Calculated properties

At the GGA-PBE level, RbAlF4 in Pmmn shows a relative energy vs. the P4/mbm polymorph of 0.00 meV/atom.
According to GGA-PBE, orthorhombic strontium hafnate in Pnma, orthorhombic (remark: doubtful: it includes the strain energy of another functional's geometry) has a relative energy vs. the P4/mbm polymorph of -11.17 meV/atom.
At the LDA level, CsGeI₃ (cesium germanium triiodide) in Pnma, orthorhombic (remark: doubtful: it includes the strain energy of another functional's geometry) shows a relative energy vs. the P4/mbm polymorph of -2.82 meV/atom.
According to r²SCAN, Pt₃Al in Pm3̄m, cubic (remark: doubtful: it includes the strain energy of another functional's geometry) has a relative energy vs. the P4/mbm polymorph of 15.42 meV/atom.